First-principles data

compound & symmetry & theory & result \\
\hline
Pt2Ga2Al & P-3m1 & r²SCAN & bulk modulus K 162 GPa \\
K$_{2}$Te$_{3}$ & Pnma & r2SCAN+rVV10 with independent particles and HSE06's gap & spread of the absorption onset energy E$_{onset}$ between polarisations 0.08 eV; independent-particle electronic dielectric constant 8.61; theoretical maximum solar cell efficiency for a film 500 nm thick 17.9 %; absorption coefficient at 589 nm 28.17 per μm \\